We ran LDA on TiFeCoIn (F-43m) and found that its lowest ω$_{opt}$(Γ) (< 0 if imaginary) is 234.8 cm⁻¹. We ran HSE06 on orthorhombic Si$_2$CN$_4$ (Aea2, orthorhombic) (under uniaxial strain of +2.4% in the [100] direction) and found that its average volume per atom is 13.4 Å³ per atom. When Sn2SSeTe2 (Pm) is calculated with BEEF-vdW, the DOS near E$_F$ (about ±0.2 eV) is 0.345 states/eV per atom. When monoclinic Ga$_3$Al$_2$N$_4$P (Cm, monoclinic) ((010) plane strained biaxially by +2%) is calculated with PET-OMat-S (machine-learned potential), the lowest ω$_{opt}$(Γ) (< 0 if imaginary) is 111.2 cm⁻¹. When Zr2VC3 (Immm) (on the lattice of Zr2TiC3) is calculated with HISS, the DOS near E$_F$ (about ±0.2 eV) is 0.256 states/eV per atom. We ran SevenNet-0+D3(BJ) (machine-learned potential) on tetragonal ordered K$_{0.25}$Rb$_{0.75}$SrBi (I4mm, tetragonal) ((001) plane strained biaxially by +3.6%) (remark: doubtful: it relaxed to a cell whose proportions differ from the given one's by over 8%) and found that its average volume per atom is 47.4 Å³ per atom. We ran AM05 on orthorhombic In$_3$P$_2$As (Pmm2, orthorhombic) and found that its calculated lowest direct bandgap is 0.211 eV. We ran r2SCAN on trigonal RbLiZnO$_2$ (P3m1, trigonal) and found that its electron effective mass m* is 0.32 m₀. We ran HSE06 on rhombohedral Ga$_5$NP$_4$ (R3m, rhombohedral) and found that its average volume per atom is 18.5 Å³ per atom. We ran r2SCAN+D3(BJ)-ATM on tetragonal Cs$_4$CuAg$_3$Po$_4$ (I$\bar{4}$2m, tetragonal) and found that its formation enthalpy is -0.56 eV atom⁻¹. We ran SCAN on tetragonal GaAl$_2$P$_2$Sb (I$\bar{4}$m2, tetragonal) and found that its formation enthalpy is -0.41 eV atom⁻¹. When tetragonal B$_2$NP (P$\bar{4}$m2, tetragonal) (at 4 GPa) is calculated with r2SCAN, the average volume per atom is 8.6 Å³ per atom. We ran r2SCAN+D3(BJ) on monoclinic HfVSe$_2$Te$_2$ (P2/m, monoclinic) and found that its average volume per atom is 25.5 Å³ per atom. We ran PBEsol on tetragonal W$_2$TaMo$_3$ (P4mm, tetragonal) (in the Ti$_2$TaMo$_3$ lattice) and found that its calculated band-gap energy is 0.00 eV. We ran HSE06 on monoclinic ordered Zn$_{0.5}$Cd$_{0.5}$P$_2$ (Pc, monoclinic) and found that its calculated band-gap energy is 2.15 eV. We ran PBEsol on rhombohedral ordered Ga$_{0.5}$Al$_{0.5}$P$_{0.5}$As$_{0.5}$ (R3m, rhombohedral) (under uniaxial strain of -3% in the [0001] direction) and found that its elastic strain energy is 8.803 meV atom⁻¹ and its uniaxial stress (+ tensile, − compressive) is -4.244 GPa.